DFT results

With r²SCAN+rVV10//rev-vdW-DF2, we obtain for the reaction Cu(acac)2* → Cu(CH3C(O)CHC(CH2)O)(acac)* + H* on Al-terminated θ-CuAl2(001) precovered with 1.6 CH3CH(CH2)CH3 per nm² (1.83 nm² cell, acac: acetylacetonate) (remark: the same calculation in rev-vdW-DF2 missed its lab check on clean surfaces' barriers; the surface itself rearranges; a bond is so stretched that an adsorbate may be little more than its pieces; the layer rearranges into a lower form than its reference; an adsorbed state may be short-lived; it may split as it lands; counts from the reactant's rearranged layer) an activation barrier from the adsorbed reactant of 1.12 eV.
With rev-vdW-DF2, we obtain for CH3CH2I(ads) → CH3CHI(ads) + H(ads) on Ru(0001) with 0.6 nm⁻² of preadsorbed para-cymene (1.59 nm² cell, cymene: p-cymene) (remark: this method missed its lab check on clean surfaces' barriers; only an estimate, as no saddle converged; further bonds break past the saddle; the top lies below the separated reactants or products) an activation barrier from the adsorbed reactant of 0.42 eV and a reverse activation barrier from the separately adsorbed products of -1.08 eV.
Calculations on splitting of chemisorbed AlFI into adsorbed AlI and a fluorine adatom on Al-terminated Ni2Al3(10-11) with optB88-vdW//rev-vdW-DF2 (remark: the same calculation in rev-vdW-DF2 missed its lab check) yield an activation barrier from the adsorbed reactant of 0.37 eV.
With rev-vdW-DF2, we obtain for the surface reaction CH3OH(ads) → CH2OH(ads) + H(ads) on Rh(211) precovered with 1.7 ethylcyclopentadienyl groups per nm² (in-plane cell area 1.78 nm²) (remark: this method missed its lab check on clean surfaces' barriers) an activation barrier from the adsorbed reactant of 0.54 eV and a reverse activation barrier from the separately adsorbed products of 0.82 eV.
Calculations on Ru(CO)4(ads) → Ru(CO)3(ads) + CO(ads) on RuAl(100) (Al termination, H precoverage 13.0 nm⁻²) (in-plane cell area 1.07 nm²) with r²SCAN+rVV10//rev-vdW-DF2 (remark: the same calculation in rev-vdW-DF2 missed its lab check on clean surfaces' barriers; the layer rearranges into a higher form than its reference, and a lower one may exist; it may split as it lands; the saddle has no imaginary mode on a rigid slab) yield an activation barrier from the adsorbed reactant of 0.11 eV.
Calculations on the reaction Ir(MeCp)(chd)* → Ir(MeCp)* + chd* on Ir(111) precovered with 5.6 CO per nm² (1.61 nm² cell, chd: 1,3-cyclohexadiene) with rev-vdW-DF2 (remark: this method missed its lab check on clean surfaces' barriers; includes a transfer of charge that depends on the cell, and is probably overstated; DFT didn't follow the whole path) yield an activation barrier from the adsorbed reactant of 0.74 eV.
With optB88-vdW//rev-vdW-DF2, we obtain for Si2H6 decomposition (Si2H6* → 2 SiH3*) on Si-terminated Mo3Si(110) predosed with 3.7 PF3 per nm² (in-plane cell area 1.35 nm²) (remark: the same calculation in rev-vdW-DF2 missed its lab check on clean surfaces' barriers; the layer rearranges into a higher form than its reference, and a lower one may exist; the saddle is mainly another motion than the bond's breaking) an activation barrier from the adsorbed reactant of 0.17 eV, a reverse activation barrier from the separately adsorbed products of 0.52 eV and an energy of the transition state relative to the gas-phase reactant of -0.70 eV.
With r²SCAN+rVV10//rev-vdW-DF2, we obtain for the reaction MoO2(acac)2* → MoO(acac)2* + O* on Mo(321) precovered with 5.4 CO per nm² (1.67 nm² cell, acac: acetylacetonate) (remark: the same calculation in rev-vdW-DF2 missed its lab check on clean surfaces' barriers; the surface itself rearranges; the layer rearranges into a higher form than its reference, and a lower one may exist) an activation barrier from the adsorbed reactant of 0.58 eV and an energy of the transition state relative to the gas-phase reactant of -4.88 eV.
Calculations on the dissociation of adsorbed SiI2N(CH3)2 into adsorbed N(CH3)2 and SiI2 on the Si-terminated Mo5Si3(110) surface with r²SCAN+rVV10//rev-vdW-DF2 (remark: the same calculation in rev-vdW-DF2 missed its lab check) yield an activation barrier from the adsorbed reactant of 0.55 eV.
With r²SCAN+rVV10//rev-vdW-DF2, we obtain for the reaction ZrCp2Cl* → ZrCp2* + Cl* on Al-terminated D023-ZrAl3(110) (remark: the same calculation in rev-vdW-DF2 missed its lab check; the barrier may be far too high, as the path may not begin at the reactant's lowest pose) an activation barrier from the adsorbed reactant of 0.80 eV.
Calculations on the reaction Pt(CH2CHCH2)2* → Pt(CH2CHCH2)(CH2CHCH)* + H* on Si-terminated PtSi(011) (axes b < a < c) precovered with 15.8 Si per nm² (1.58 nm² cell) with RPBE//rev-vdW-DF2 (remark: the surface itself rearranges; the layer rearranges into a higher form than its reference, and a lower one may exist; the search may have missed a lower arrangement of the layer) yield an activation barrier from the adsorbed reactant of 1.54 eV and an energy of the transition state relative to the gas-phase reactant of -0.02 eV.
Calculations on splitting of chemisorbed HCHO into adsorbed CH2 and an oxygen adatom on Al-terminated NiAl(100) with optB88-vdW//rev-vdW-DF2 (remark: the same calculation in rev-vdW-DF2 missed its lab check) yield an activation barrier from the adsorbed reactant of 0.64 eV and an energy of the transition state relative to the gas-phase reactant of -2.17 eV.
With r²SCAN+rVV10//rev-vdW-DF2, we obtain for the reaction Ni(CH2CHCH2)2* → Ni(CH2CHCH2)(CH2CHCH)* + H* on Ni-terminated δ-Ni2Si(100) (axes b < a < c) precovered with 6.7 CH3 per nm² (1.05 nm² cell) (remark: the same calculation in rev-vdW-DF2 missed its lab check on clean surfaces' barriers; the surface itself rearranges; the layer rearranges into a higher form than its reference, and a lower one may exist; getting through the layer probably has a higher barrier) an activation barrier from the adsorbed reactant of 0.80 eV and an energy of the transition state relative to the gas-phase reactant of 0.25 eV.
Calculations on the reaction cyclo[C(CH)CHCHCHCH]* → cyclo[C(C)CHCHCHCH]* + H* on Si-terminated HfSi(210) (axes b < c < a) with rev-vdW-DF2 (remark: this method missed its lab check) yield an activation barrier from the adsorbed reactant of 0.80 eV.
Calculations on the reaction CoF* → Co* + F* on Co/Si-terminated CoSi2(110) with r²SCAN+rVV10//rev-vdW-DF2 (remark: the same calculation in rev-vdW-DF2 missed its lab check) yield an activation barrier from the adsorbed reactant of 0.82 eV.
Calculations on the surface reaction Si3H8_ad → SiH3SiH2SiH2_ad + H_ad on Si-terminated WSi2(112) (tetragonal phase) in the presence of 8.0 coadsorbed Cl per nm² (in-plane cell area 1.24 nm²) with optB88-vdW//rev-vdW-DF2 (remark: the same calculation in rev-vdW-DF2 missed its lab check on clean surfaces' barriers; the surface itself rearranges; the layer rearranges into a lower form than its reference; the layer has a lower arrangement that the search missed; counts from the reactant's rearranged layer; the top may be too high, as its layer is in a higher form than the reactant's; may include a further rebuilding of the surface) yield an activation barrier from the adsorbed reactant of 0.96 eV.